Calculations on LiAgB2 (space group R3m) (temperature: 800) with PET-OMAD yield a mean linear thermal expansion from 300 K to 800 K in dynamics under a universal potential of 18.9 10⁻⁶/K and a largest less least expansion among the cell's axes, from 300 K to 800 K, in dynamics under a universal potential of 32.8 10⁻⁶/K.